CsSrBr2Cl (Pm) | PBEsol+SOC (remark: doubtful: it includes the strain energy of another functional's geometry) | mixing enthalpy with respect to Cm CsSrCl3 and Cm CsSrBr3: -1.980 meV/atom